Calculations on Ti5Ge2N8 (space group R-3m, rhombohedral) with r²SCAN yield an intermediate-to-maximum principal plasma frequency ratio of 1, a solar absorptance of a flat surface of 58 %, a luminous transmittance in daylight (10 nm film) of 52 %, a LSPR quality factor −ε′/ε″ (λ = 800 nm) of 0.00, a R(800 nm) of 46 % and a ΔR between polarizations at 800 nm of 20 points. With r²SCAN, we obtain for ScWC2 (space group R-3m, rhombohedral) an inverse absorption coefficient α⁻¹ at 30.4 nm from time-dependent density functional theory of 10.3 nm, an inverse absorption coefficient α⁻¹ at 58.4 nm from time-dependent density functional theory of 6.4 nm, a TDDFT reflectance at 30.4 nm of 2.65 % and a TDDFT reflectance at 58.4 nm of 29.7 %. With r²SCAN, we obtain for FeCoSi2 (space group P21/m, monoclinic) a volume per atom of 11.7 Å^3/atom. Calculations on Au5InSi (space group P4/mmm, tetragonal) with r²SCAN yield a root mean square Fermi velocity of 11.61 10⁵ m/s, an a-axis plasma frequency of 7.75 eV, an intraband plasma frequency for b-axis polarisation of 7.75 eV and a Drude plasma frequency for E ∥ c of 7.17 eV. Calculations on Lu3GaSe2 (space group I4/mmm) with phonons alone in r2SCAN, at 300 K yield an electronic mean free path ℓ at room temperature calculated with r²SCAN of 8.4 nm. Calculations on FeBe3AlB (space group R3m, rhombohedral) with r²SCAN yield a ρ of 4.11 g/cm³. With r²SCAN, we obtain for RbBa3O2 (space group P21/m, monoclinic) a ΔR between polarizations at 633 nm of 29 points, a mean interband contribution to Im ε between 800 and 2500 nm of 7.6, a spectrally averaged (700–1350 nm) volume-normalised absorption of a small nanosphere in water of 51.4 μm² per μm³ and a spectrally averaged (400–700 nm) volume-normalised absorption of a small nanosphere in water of 8.9 μm² per μm³. Calculations on a (11-20)-oriented surface of aluminium monosulfide (AlS) (space group R3m, rhombohedral) with r2SCAN+rVV10 yield a surface energy per unit area of 1.01 J/m². Calculations on a (11-20)-oriented surface of TiTaRe2 (space group R-3m, rhombohedral) with r²SCAN yield a workfunction of 4.74 eV. With r²SCAN, we obtain for a (110)-oriented surface of Rh3Ga3Ge4 (space group Im-3m, cubic) a surface energy per unit area of 1.26 J/m². With Boltzmann equation in r2SCAN, we obtain for AgZnGaS3 (space group Cm) a lattice thermal conductivity (κxx + κyy + κzz)/3 at room temperature (r2SCAN, BTE) of 3.15 W m⁻¹ K⁻¹, a r2SCAN BTE phonon thermal conductivity κph in the direction of poorest heat conduction at room temperature of 2.58 W m⁻¹ K⁻¹, a max-to-min anisotropy ratio of the phonon thermal conductivity at room temperature from r²SCAN BTE calculations of 1.44, a ⟨Γ/ω⟩ (phonon BTE, r2SCAN, 300 K) of 2.76 % and a Wigner coherence term as a fraction of the total lattice thermal conductivity at room temperature (r2SCAN, Boltzmann transport) of 2.78 %. Calculations on lepidocrocite-type vanadium(III) oxide hydroxide (space group Cmc21, orthorhombic) with r2SCAN+rVV10 yield a magnetic moment of 0.00 μ_B/atom. With strained cells' stresses (r2SCAN), we obtain for K2CdSn (space group Cmcm) (temperature: 600, bands: hse06, carriers: electrons, doping: 19) a longitudinal (P-wave) modulus fed into AMSET of 27 GPa. With r²SCAN, we obtain for Bi3Rh3O11 (space group P-3m1, trigonal) an E_f of -1.00 eV per atom. With HSE06, we obtain for Hf2TiNb3O9N3 (space group P21, monoclinic) a theoretical energy gap including spin-orbit interaction of 3.24 eV, a ρ of 7.66 g/cm³ and an E_hull (compound itself excluded from the hull) of 109 meV/atom. With r2SCAN's bands fitted to HSE06's (with spin-orbit coupling), we obtain for AgCu3O2 (space group I4132) (temperature: 600, bands: hse06, carriers: electrons, doping: 19) a band gap used in the calculation (HSE06 with spin-orbit coupling) of 1.56 eV. Calculations on diphosphorus trisulfide (P2S3) (space group P2/c, monoclinic) with HSE06 yield a theoretical Eg^dir of 2.87 eV. Calculations on double perovskite La2MgHfO6 with r²SCAN yield a magnetic moment of 0.00 μ_B/atom. With HSE06 with independent particles, at long wavelengths, we obtain for lenaite (silver iron disulfide) a long-wavelength birefringence in the independent-particle approximation with HSE06 bands of 0.013 and a HSE06 independent-particle refractive index in the long-wavelength limit of 2.74. With r2SCAN+U, we obtain for KTl3Cu4O4 (space group Cm, monoclinic) a magnetic moment of 0.00 μ_B/atom. Calculations on the (02-21) surface of La3Y9Sc7Al12SbO48 (space group R3) with r²SCAN yield a surface energy per unit area of 1.49 J/m². With r2SCAN, of the electrons alone, at long wavelengths, we obtain for Ba3TiO5 (space group Amm2) a birefringence of 0.024 and an optical refractive index of 2.113. Calculations on ZnWMoO6 (space group P42nm, tetragonal) with HSE06 yield a theoretical Eg^dir of 2.20 eV. Calculations on TiSiTe (space group I4/mmm, tetragonal) with optB86b-vdW yield a ρ of 5.53 g/cm³, an E_hull (compound itself excluded from the hull) of 89 meV/atom and a Fermi-level density of states of 0.17 per eV per atom.